Calculated properties

orthorhombic AlSc4YN6 in Pmmm
functional: vdW-DF3-opt2
formation energy: -1.92 eV per atom

monoclinic ZnCdCaTe2Se in C2
functional: DFT (LDA)
formation energy: -0.75 eV per atom

rhombohedral PtNb3Hf2 in R-3m
functional: MS-B86bl
formation energy: -0.38 eV per atom

cubic LaAl2Ca in Fm-3m
functional: DFT (LDA)
formation energy: -0.29 eV per atom

cubic CaBa2SeO6 in Fm-3m
functional: DFT (LDA)
formation energy: -2.56 eV per atom

rhombohedral GaTlCl6 in R-3
functional: BLYP
formation energy: -0.83 eV per atom

monoclinic Zn2SSe in Cm
functional: vdW-DF2
formation energy: -0.84 eV per atom

tetragonal MgCsH2F in P4/mmm
functional: SOGGA
formation energy: -1.19 eV per atom

CSi5 in P3m1
functional: DFT-HSE06
remark: doubtful: it includes the strain energy of another functional's geometry
formation energy: 0.29 eV per atom

tetragonal NiRh2TiB in P4/mmm
functional: DFT (LDA)
formation energy: -0.40 eV per atom

GaAlPSb in P-4m2
functional: DFT-PBEsol
formation energy: -0.23 eV per atom

orthorhombic Mo2ZrSi6 in C222
functional: MS1
formation energy: -0.31 eV per atom

monoclinic GaIn5AsPSb4 in Cm
functional: DFT (LDA)
remark: doubtful: it includes the strain energy of another functional's geometry
formation energy: -0.10 eV per atom

orthorhombic Pb2SeTe in Pmmn
functional: DFT-HSE06
formation energy: -0.49 eV per atom

orthorhombic Al2CuPt2Zr3Mg in Amm2
functional: TM
remark: doubtful: it includes the strain energy of another functional's geometry
formation energy: -0.69 eV per atom

Ga5N3PAs in Imm2
functional: DFT-PBEsol
formation energy: -0.27 eV per atom

orthorhombic SnCdAg2S2Se2 in Fmm2
functional: BEEF-vdW
formation energy: -0.37 eV per atom

PtGeTe in P213
functional: DFT-PBEsol
formation energy: -0.49 eV per atom

orthorhombic CoPSe in Pmn2_1
functional: MACE-MPA-0 (machine-learned potential)
formation energy: -0.43 eV per atom

orthorhombic ZnCdMg2O4 in Amm2
functional: DFT (LDA)
formation energy: -2.19 eV per atom

monoclinic Ta2AlLaO8 in P2/m
functional: DFT-PBEsol
formation energy: -3.00 eV per atom

CaRuCdH6 in Cm
functional: PET-OMAD-S+D3(BJ) (machine-learned potential)
formation energy: -0.39 eV per atom

rhombohedral Ga2Al5P4Bi3 in R3m
functional: DFT (LDA)
remark: doubtful: it includes the strain energy of another functional's geometry
formation energy: -0.21 eV per atom

triclinic GaIn3Sc4O12 in P-1
functional: optB88-vdW
remark: doubtful: it includes the strain energy of another functional's geometry
formation energy: -2.76 eV per atom